HSE06 predicts that a Ga vacancy near the interface of pseudomorphic Al0.5Ga0.5N on GaN(0001) (6.0 Å into the Al0.5Ga0.5N from interface 2, the N face, (000-1), of GaN against Al0.5Ga0.5N, at a site bonded to 4 N) (remark: one site in one model; a nearby site is lower; a lower state of another sort isn't counted; this method missed its lab check) has a transition level above valence band of GaN (-2/-3) of 1.95 eV, a transition level below conduction band of GaN (-2/-3) of 1.26 eV, a transition level above valence band of Al0.5Ga0.5N (-2/-3) of 2.42 eV and a transition level below conduction band of Al0.5Ga0.5N (-2/-3) of 1.73 eV.
r2SCAN with semicore states gives an O atom (bonded to 1 In, 2 Ga and 1 Zn at 1.84 to 2.43 Å) in amorphous phase of InGaZnO4 (3 K/ps quench) (defect-free, quenched sample 4) (remark: such values missed their lab check; a learned potential made the glass) a quadrupole coupling C_Q of ¹⁷O of 3.56 MHz.
ωB97M-V without VV10//ωB97X-D3(BJ) gives gaseous CuCp(PF3) (name: (cyclopentadienyl)(trifluorophosphine)copper) (remark: not checked against measurements) a mean static electronic polarizability of 15.4 Å³.
PBE0-D3(BJ) on r2SCAN+rVV10 geometries gives the reaction Si-H + NH3 → Si-NH2 + H2 of one molecule with one Si-H bond in hydrogenated a-SiC containing 42 atom % H (Si40C44H60 supercell) (at one 1.49 Å bond picked for a low transition state, with the attacked Si bonded to 1 H and 3 C, and the leaving H to 1 Si) (remark: barely checked against measurements; the glass is a bond-switching model; probably about 0.2 eV too low, to judge by coupled cluster on molecules; the highest of 2 saddles) a transition-state energy (relative to the free gas and the empty glass) of 1.03 eV and an activation barrier (from the molecule's lowest state beside the bond) of 1.40 eV.
r2SCAN+rVV10 predicts that W(CO)6 on the clean Ti-terminated TiN(111) surface (coverage 1.08 per nm², intact) (remark: this method missed its lab check; the slab's magnetism is unchecked; the slab's magnetism is probably much exaggerated) has an adsorption energy (negative if bound) of -10.03 eV.
r2SCAN predicts that a metal with a share of the trapped electrons at an O vacancy (charge 0) in amorphous In-Ga mixed oxide with a molar In-to-Ga ratio of 1:2 (remark: such values missed their lab check, which had only other elements; a learned potential made the glass; some sites include a lasting rearrangement of the glass) has a size of the quadrupole coupling C_Q of ¹¹⁵In (mean over 8 sites where that is In) of 325 MHz, a size of the quadrupole coupling C_Q of ¹¹⁵In (lowest of 8 sites where that is In) of 96 MHz, a size of the quadrupole coupling C_Q of ¹¹⁵In (highest of 8 sites where that is In) of 492 MHz, a scatter (1σ) of the size of the quadrupole coupling C_Q of ¹¹⁵In (over 8 sites where that is In) of 127 MHz, a size of the quadrupole coupling C_Q of ¹¹⁵In (mean over the 3 sites where it's bonded to 3 O) of 407 MHz and a size of the quadrupole coupling C_Q of ¹¹⁵In (mean over the 4 sites where it's bonded to 4 O) of 280 MHz.
r2SCAN+rVV10 gives the reaction O-H* + Zr(NMe2)4 → O-Zr(NMe2)3* + HNMe2 (first ligand exchange) on amorphous Ta2O5 surface with an OH density of 4.7 nm⁻² (1.27 nm² cell) (remark: one patch of a glass that a learned potential made) a H-N distance at the transition state (a bond that the reaction forms) of 1.58 Å, a Zr-O distance at the transition state (a bond that the reaction forms) of 2.22 Å, a O-H distance at the transition state (a bond that the reaction breaks) of 1.06 Å, a Zr-N distance at the transition state (a bond that the reaction breaks) of 2.26 Å and a lower bound on the transition state's imaginary frequency of 52 cm-1.
HSE06-D3(BJ)//r2SCAN+rVV10 gives the reaction Si-H* + MoO2Cl2 → Si-MoO2Cl* + HCl at a full inhibitor layer of butylphosphonic acid (bound by BuPO3H2 + H* → PC4H10O3* + H2; 5.1 per nm²) on Si(100) (2×1) reconstructed surface with every dimer atom capped by one H (1.18 nm² cell) (remark: not checked against measurements; from a constrained structure, not a true saddle; other bonds change too) a transition-state energy (relative to the separated reactants) of 3.90 eV, an activation barrier (from the adsorbed state) of 4.29 eV and a shift of the transition-state energy by the inhibitor (inhibited less uninhibited surface, each at its best site) of 3.47 eV.